DFT results

According to GGA-PBEsol, the (10-10) surface plane of hexagonal Ti2PtAl3 (P6_3/mmc) (film 13.4 angstroms in thickness) has a magnetic moment of 0.12 μB/atom. In experiments on SbTeI (phase not stated), the optical gap is 1.25 eV (along c, E parallel to c). At the HSE06+D3(BJ) level, SbTeI (C2/m) shows a calculated widest gap near the Fermi level of 1.190 eV and a calculated gap between filled and empty levels of 1.190 eV. According to GGA-PBEsol, Sb_Ge in orthorhombic YAlGeO5 (Pbam) (1/4 substitution) has a net spin moment of the cell of 1 μB and a largest spin moment on one atom of 0.136 μB. At the HSE06 hybrid DFT level, rhombohedral Rb2InBiCl6 (R3) shows a calculated band gap of 2.98 eV.